Simulation summary

Within r2SCAN + T-matrix and Boltzmann transport, interstitial Fe in zinc-blende GaAs (F-43m) (neutral, 2 unpaired electrons, 1e20 defects/cm³) (remark: this method missed its lab check; leaves out scattering by the defect's spin or reorientation) is found to have a defect contribution to the mean phonon scattering rate at 0.5 THz of 0.033 ns⁻¹, a defect contribution to the mean phonon scattering rate at 1 THz of 0.70 ns⁻¹, a defect contribution to the mean phonon scattering rate at 1.5 THz of 6.8 ns⁻¹, a defect contribution to the mean phonon scattering rate at 2 THz of 51 ns⁻¹, a defect contribution to the mean phonon scattering rate at 3 THz of 44 ns⁻¹ and a defect contribution to the mean phonon scattering rate at 4 THz of 11 ns⁻¹.